Calculated properties

We ran MACE-MPA-0 (machine-learned potential) on monoclinic Li<sub>5</sub>PCl<sub>2</sub> (P2/m, monoclinic) and found that its incompressibility is 27 GPa. When the (110) surface of zinc-blende MgSe (F-43m) (12.6 Å film) is calculated with RPBE, the electron affinity χ is 3.21 eV.